First-principles data

We ran r²SCAN on In₄BiSb₃S₁₂ (Pm, No. 6) and found that its mean electronic relative permittivity is 7.998 and its long-wavelength refractive index (mean over directions) is 2.828. When gold(III) phosphate (C2/c, No. 15) is calculated with r2SCAN+D3(BJ)-ATM, the mean electronic relative permittivity is 3.926 and the long-wavelength refractive index (mean over directions) is 1.982. We ran r²SCAN on sodium tetrathioarsenate (Pmn2₁, No. 31) and found that its mean electronic relative permittivity is 3.259 and its long-wavelength refractive index (mean over directions) is 1.805. When magnesium carbodiimide (P6₃/mmc, No. 194) (+2.25% shear strain between [1-100] and [0001]) is calculated with LDA, the mean electronic relative permittivity is 3.365 and the long-wavelength refractive index (mean over directions) is 1.835. We ran r²SCAN on Sr₄SbBiO (I4mm, No. 107) (remark: doubtful: two programs disagree under PBEsol) and found that its mean electronic relative permittivity is 7.593 and its long-wavelength refractive index (mean over directions) is 2.756. When RbHS (P21/m) is calculated with SOGGA11, the mean electronic relative permittivity is 2.549 and the long-wavelength refractive index (mean over directions) is 1.597. We ran r²SCAN on TiGeO₄ (I4₁/a, No. 88) and found that its mean electronic relative permittivity is 5.911, its long-wavelength refractive index (mean over directions) is 2.431 and its birefringence (extraordinary less ordinary index) is -0.114. When HgSb₂Se₂Cl₂ (C2/m, No. 12) (+2.4% biaxial strain in the (001) plane) is calculated with r²SCAN (remark: doubtful), the mean electronic relative permittivity is 7.758 and the long-wavelength refractive index (mean over directions) is 2.785.